Calculated properties

r2SCAN run on Dy2Fe2Si2C (space group C2/m) (remark: With all its spins parallel, the crystal lies 37 meV per spin above this order in r2SCAN, which is far less than in the model. So its spins don't follow the model, and none of these values can be relied on) finished: mean spins with what they induce (Fe) = 1.33 μB
r2SCAN run on VCo₂Al₃ (space group P4/mmm, tetragonal) (remark: With all its spins parallel, the crystal lies 28 meV per spin above this order in r2SCAN, which is far less than in the model. So its spins don't follow the model, and none of these values can be relied on) finished: mean spins with what they induce (V) = 1.75 μB, mean spins with what they induce (Co) = 0.53 μB
r2SCAN+rVV10 run on IrH₂Cl₆ (space group C2/c, monoclinic) finished: mean spins with what they induce (Ir) = 1 μB
r2SCAN+U+rVV10 run on Mg3CrBr8 (space group C2/m) finished: mean spins with what they induce (Cr) = 4 μB